- amorphous SiO₂ bearing 4.1 OH groups per square nanometer, Cl atom (bonded to Hf; accepting an H bond from O; one of 4 alike) of intact adsorbed HfCl4, coverage 0.69 per nm²: r2SCAN+rVV10 (remark: one small patch, and a learned potential made the glass; the surface is metastable, as it has a lower form) r(Cl-Hf) 2.44 angstrom, H-bond distance as acceptor, measured to the H on the donor O 2.35 angstrom, height along the surface normal, measured from the adsorbate-free slab's topmost heavy atom -0.1 angstrom